Calculated properties

We ran DFT-PBEsol on Ge₅S₂Se₂Te (No. 160) (remark: doubtful: it relaxed to a cell whose proportions differ from the given one's by over 8%) and found that its energy of formation is -0.2 eV per atom.
When Mo₂O₃ (No. 167) is calculated with DFT-r2SCAN, the lattice constant a is 4.644 Å, the lattice constant c is 16.79 Å, the density is 7.621 g/cm³, the mean distance to the nearest neighbour is 2.049 Å and the mean distance from Mo to its 6 nearest neighbours is 2.087 Å.
When CdSnCl₆ (No. 148) is calculated with DFT (LDA), the elastic constant C33 is 65.99 GPa, the elastic constant C44 is 20.73 GPa, the Poisson's ratio (Hill average) is 0.299, the longitudinal speed of sound in a polycrystal is 3.965 km/s, the transverse speed of sound in a polycrystal is 2.123 km/s and the elastic Debye temperature is 248.2 K.
We ran DFT-r2SCAN on Sr₂YAgTe₄ (No. 10) (remark: without LO-TO splitting) and found that its top optical phonon is 170 cm⁻¹.
When ordered Na₁.₇₅Li₀.₂₅S (No. 6) is calculated with DFT-PBEsol, the bulk modulus is 32 GPa.
We ran r2SCAN+rVV10 on ordered MoS₀.₅Te₁.₅ (No. 164) (-3% biaxial strain parallel to (0001)) and found that its lowest optical phonon at the zone centre (negative if imaginary) is 16.04 cm⁻¹.
We ran MS-PBEl on IrCu2Al (F-43m) and found that its density of states within about 0.2 eV of the Fermi level is 0.346 states/eV per atom and its mean Fermi velocity is 7.274 10⁵ m/s.
When Ru₂NiAl₃ (No. 123) is calculated with DFT-r2SCAN, the resistivity from phonons at 300 K (in the basal plane) is 8.529 μΩ cm, the resistivity from phonons at 300 K (along c) is 13.92 μΩ cm, the electron-phonon coupling constant λ is 0.257 and the electrons' mean free path at 300 K is 11.84 nm.
We ran N12-SX on WN₂ (No. 187) and found that its theoretical band gap is 1.8 eV.
We ran DFT-PBEsol on In₂Ga₃As₂Sb₃ (No. 44) and found that its volume is 28 Å³ per atom.
When Ag₂ZnSn (No. 119) is calculated with HSE03, the density of states within about 0.2 eV of the Fermi level is 0.305 states/eV per atom and the mean Fermi velocity is 11.32 10⁵ m/s.
We ran DFT-PBEsol on TiSi₅C₆ (No. 156) and found that its lowest optical phonon at the zone centre (negative if imaginary) is 77.38 cm⁻¹.
We ran optPBE-vdW on Ga₂AlAs₃ (No. 36) and found that its hole mass (harmonic mean over directions) is 0.108 m_e.
When ScRhPtAu (No. 47) is calculated with DFT-PBEsol, the lowest optical phonon at the zone centre (negative if imaginary) is 98.52 cm⁻¹.
We ran DFT-r2SCAN on V₂AlC MAX phase (No. 194) (-1.5% (112̄0) biaxial strain, out-of-plane dimension fixed) and found that its lowest optical phonon at the zone centre (negative if imaginary) is 117.9 cm⁻¹.
We ran SevenNet-l3i5 (machine-learned potential) on Nb₈Ir (No. 139) and found that its bulk modulus is 199 GPa.
We ran PET-OMat-S+D3(BJ) (machine-learned potential) on NaInBr4 (I-4) and found that its lowest optical phonon at the zone centre (negative if imaginary) is 36.60 cm⁻¹.
When A15 Ta is calculated with DFT-PBEsol, the resistivity at 300 K is 82 μΩ cm. Measurements on Ta (body-centered cubic, Im-3m) find a resistivity of 13.5 μΩ cm (293 K).
We ran PET-OMat-S (machine-learned potential) on Ta2VMo3 (P4/mmm) (remark: without LO-TO splitting) and found that its top optical phonon is 287 cm⁻¹.
When GaTaO₄ (No. 216) is calculated with DFT-PBEsol, the bulk modulus is 94 GPa.
We ran PET-OMat-S (machine-learned potential) on HfCoNiSi₃ (No. 160) (external pressure of 8 GPa) (remark: without LO-TO splitting) and found that its top optical phonon is 368 cm⁻¹.
When Ti₄AlN₂S (No. 187) is calculated with DFT-HSE06, the elastic constant C33 is 350.2 GPa, the elastic constant C44 is 148.9 GPa, the Poisson's ratio (Hill average) is 0.219, the longitudinal speed of sound in a polycrystal is 8.624 km/s, the transverse speed of sound in a polycrystal is 5.172 km/s and the elastic Debye temperature is 735.5 K.
When ordered Mg₀.₆Zn₀.₄O (No. 166) is calculated with PET-OMat-S (machine-learned potential) (remark: without LO-TO splitting), the top optical phonon is 638 cm⁻¹.
When γ-CsPbI₃ (uniaxial strain ∥ [100]: -0.8%) is calculated with DFT-HSE06, the theoretical smallest direct gap is 3.295 eV.
We ran rVV10 on α-Bi₂SeO₅ (No. 39) and found that its lowest optical phonon at the zone centre (negative if imaginary) is 11.04 cm⁻¹.
We ran WC on B1 ZnO (+1.5% biaxial strain parallel to (110)) and found that its theoretical smallest direct gap is 1.983 eV. As measured, unstrained ZnO (P63mc) has a band gap of 3.2 eV (bulk).
We ran mBJ on ScInY₂N₄ (No. 8) (remark: doubtful: the run may have ended in a false, metastable or unconverged electronic or spin state) and found that its theoretical smallest direct gap is 2.164 eV.
When NbNi₂Cu (No. 139) is calculated with r2SCAN-L, the volume is 13 Å³ per atom.
We ran BEEF-vdW on L11 PtPd (No. 166) and found that its density of states within about 0.2 eV of the Fermi level is 2.074 states/eV per atom and its mean Fermi velocity is 3.138 10⁵ m/s.
We ran BLYP on WHfTiO₆ (No. 1) (remark: doubtful: the gap is so narrow that the bands may be crossed or inverted) and found that its theoretical band gap is 0.1 eV.
When Pb₂ZnSeS₂ (No. 15) is calculated with DFT-PBEsol (remark: doubtful), the hole mass (harmonic mean over directions) is 0.329 m_e.
When LaCa₄Mg (No. 123) (at the lattice parameters of SrCa₄Mg) is calculated with DFT-r2SCAN, the density of states within about 0.2 eV of the Fermi level is 1.512 states/eV per atom, the Drude plasma energy (mean over directions) is 2.978 eV, the Drude plasma energy (in the basal plane) is 3.401 eV, the Drude plasma energy (along c) is 1.866 eV, the resistivity times mean free path, ρλ (mean over directions) is 20.72 10⁻¹⁶ Ω m² and the resistivity times mean free path, ρλ (in the basal plane) is 16.34 10⁻¹⁶ Ω m².